Compound & Space group & Method & Work function [eV] \\
\hline
(101)-oriented tetragonal Ta₄NbGe₃ surface & I4/mcm, No. 140 & DFT (r2SCAN) & 4.2 \\